Simulation summary

## Mn5O8 (R-3m), phosphorus-for-oxygen substitution (3-fold site), on 1 of 16 sublattice sites
DFT-PBEsol results
cell parameter a: 5.793 Å
unit-cell edge length c: 14.30 Å
mean dopant–neighbour distance over the 3 closest atoms: 2.288 Å
atomic volume change ΔΩ/Ω_0: 4.045 %

## orthorhombic SiSe2 (Ibam), ruthenium-for-silicon substitution, on 1 of 12 sublattice sites
r2SCAN+D3(BJ) results
cell parameter a: 5.848 Å
b lattice parameter: 9.764 Å
unit-cell edge length c: 5.909 Å
mean dopant–neighbour distance over the 4 closest atoms: 2.357 Å
atomic volume change ΔΩ/Ω_0: 0.301 %

## BaMgPt2In (I-4m2)
DFT-r2SCAN results
cell parameter a: 4.424 Å
unit-cell edge length c: 11.96 Å

## CaTiNbIr2 (I-4m2)
DFT-r2SCAN results
cell parameter a: 4.360 Å
unit-cell edge length c: 10.53 Å

## Ti2Ni (Fd-3m), iridium-for-nickel substitution, on 1 of 8 sublattice sites
DFT-r2SCAN results
cell parameter a: 11.29 Å
mean dopant–neighbour distance over the 12 closest atoms: 2.730 Å
atomic volume change ΔΩ/Ω_0: 1.315 %

## Hf4NiSn (P4/mcc)
DFT-r2SCAN results
cell parameter a: 6.637 Å
unit-cell edge length c: 5.483 Å

## SmTlS2 (R-3m), lanthanum-for-samarium substitution, on 1 of 7 sublattice sites
DFT-PBEsol results
cell parameter a: 4.106 Å
unit-cell edge length c: 21.58 Å
mean dopant–neighbour distance over the 6 closest atoms: 2.851 Å
atomic volume change ΔΩ/Ω_0: 1.189 %

## Pb7S2Se5 (C2/m)
DFT-r2SCAN results
cell parameter a: 7.493 Å
b lattice parameter: 4.328 Å
unit-cell edge length c: 24.86 Å